Simulation summary

According to r2SCAN shifted to the HSE06 gap, Cs3AuGe4 in Pmmn has an α at 589 nm (direct transitions only) of 21 per μm.
According to r2SCAN with HSE06 band edges, the Co_Ga defect in Ba2InGaO5 in Imma has a classical electron capture barrier for charge state +1 of 0.44 eV.
At the DFT (r2SCAN) level, Au-197 Moessbauer spectrometry of ZrAgAu in P21/m shows a gold quadrupole splitting Δ of -0.59 mm/s, an EFG tensor eigenvalue V_zz for Au of -5.11 ×10²¹ V/m² and an Au quadrupolar asymmetry parameter η_Q of 0.75.
According to DFT (r2SCAN), LaCo2Cu in R-3m has a Néel point of 656 K.
At the DFT (r2SCAN) level, Ti3TaFe2 in P4/mmm shows a mean spins by Hirshfeld partitioning (Fe) of 1.01 μB.
At the hybrid DFT (HSE06) level, the Sn_i defect in α-stannous sulfide shows a (0/2−) defect level above the top of the valence band of 1.11 eV and a (0/2−) defect level below the bottom of the conduction band of 0.07 eV.
According to DFT (r2SCAN), KSbClF3 in Pbca has an electron Fröhlich parameter α_e of 10.3.
At the DFT (r2SCAN) level, the 197Au Mössbauer spectrum of CaAu(SeO3)2 in C2/c shows a gold quadrupole splitting Δ of 2.21 mm/s, an EFG tensor eigenvalue V_zz for Au of 20.0 ×10²¹ V/m² and an Au quadrupolar asymmetry parameter η_Q of 0.51.